Simulation summary

| Formula | Symmetry | System | Theory | Remark | Result |
|---|---|---|---|---|---|
| InScO3 | No. 156 | - | DFT-LDA | doubtful | directionally averaged hole effective mass (harmonic mean) 1.230 m0 |
| SnGe2N4 | No. 74 | +2% (001) biaxial strain | r²SCAN+rVV10 | - | directionally averaged hole effective mass (harmonic mean) 0.704 m0; E_strained − E_unstrained 10.03 meV atom⁻¹; mean in-plane normal stress in the tension-positive convention 7.075 GPa |
| defect chalcopyrite CdIn2Te4 | I-4 | - | DFT (PBE) | - | directionally averaged hole effective mass (harmonic mean) 0.184 m0 |
| Na2HgO2 | No. 139 | +0.8% (001) biaxial strain | GLLB-SC | doubtful | directionally averaged hole effective mass (harmonic mean) 2.650 m0 |
| ordered Rb0.5Cs0.5MgF3 | No. 123 | - | r2SCAN meta-GGA | doubtful | directionally averaged hole effective mass (harmonic mean) 2.135 m0 |
| ordered In0.5Sc0.5N | No. 156 | - | WC | doubtful | directionally averaged hole effective mass (harmonic mean) 0.574 m0 |
| CdZn4Te5 | I-4m2 | +1% uniaxial strain along [001], other dimensions held | DFT (PBE) | - | directionally averaged hole effective mass (harmonic mean) 0.189 m0 |
| smithsonite (zinc carbonate) | - | - | r2SCAN meta-GGA | - | directionally averaged hole effective mass (harmonic mean) 1.679 m0 |
| HfZrGe2O8 | C222 | - | DFT (PBEsol) | doubtful | directionally averaged hole effective mass (harmonic mean) 4.659 m0 |
| Na5LiS6 | No. 38 | - | DFT (PBE) | - | directionally averaged hole effective mass (harmonic mean) 0.964 m0 |
| TaSbO5 | Amm2 | - | DFT (PBE) | doubtful | directionally averaged hole effective mass (harmonic mean) 2.839 m0 |
| hexagonal La2O3 | P-3m1 | -1.5% biaxial strain in the (0001) plane | DFT (PBE) | doubtful | directionally averaged hole effective mass (harmonic mean) 1.315 m0 |
| ordered Mg0.5Zn0.5O | No. 8 | under an applied pressure of 6 GPa | mBJ | - | directionally averaged hole effective mass (harmonic mean) 1.614 m0 |
| ordered Li2Si0.5Ge0.5O3 | No. 8 | +2.4% uniaxial strain parallel to [001] | vdW-DF2 | - | directionally averaged hole effective mass (harmonic mean) 3.266 m0; E_strained − E_unstrained 2.169 meV atom⁻¹; stress along the uniaxial loading direction (positive for tension) 2.681 GPa |
| NaBaF3 | No. 221 | - | AM05 | - | directionally averaged hole effective mass (harmonic mean) 2.089 m0 |
| Ba3HfTi2O9 | P4/mmm | +2% uniaxial strain along [001], other dimensions held | DFT (PBE) | - | directionally averaged hole effective mass (harmonic mean) 1.822 m0; E_strained − E_unstrained 4.384 meV atom⁻¹; stress along the uniaxial loading direction (positive for tension) 5.333 GPa |